Simulation summary

The etch step (*Si)SiF3 + HF(g) + HF(g) → *SiH + HF(g) + SiF4(g) (HF breaking the last Si-Si back bond, with a second HF as the proton's relay; once the site has reacted with 2 HF) on Si(110) surface with each topmost Si atom bonded to one H atom (1.25 nm² supercell) was studied in HSE06-D3(BJ)//r²SCAN+rVV10 (remark: not checked against measurements), where its energy change on co-adsorbing the two unreacted molecules (negative means bound) equals -0.57 eV.